DFT results

* ZrMn2 (Fd-3m, cubic): r2SCAN (remark: doubtful) magnetization M 0.9 μB/atom
* Tl2FeFCl3 (Immm, orthorhombic): PBEsol (remark: not the ground state; without LO-TO splitting) highest optical phonon frequency at Γ 389 1/cm
* MgPd4Zn2Ga (P4/mmm, tetragonal): BEEF-vdW density of states N(E) averaged over approximately EF ± 0.4 eV 0.316 states/eV per atom
* Cs4RbCuO2Se (P4/mmm, tetragonal): LDA (remark: doubtful: it includes the strain energy of another functional's geometry) formation energy from the elements -1.2 eV atom⁻¹